Simulation summary

rVV10 run on monoclinic CaOBr in C2/m (remark: doubtful) finished: electron band mass = 1.27 m0